Formula	Case	Theory	Remark	Result
gaseous BeF	name: beryllium monofluoride	ωB97M-V without VV10//ωB97X-D3(BJ)	-	μ 1.35 D
O₂ on W(110)	-	detailed balance with unit sticking on RPBE//rev-vdW-DF2	the same calculation in rev-vdW-DF2 missed its lab check on binding energies; some starts fell apart, so it may be short-lived	log10 k_des(200 °C) in s⁻¹ 3.9; log10 k_des(300 °C) in s⁻¹ 5.9; log10 k_des(400 °C) in s⁻¹ 7.3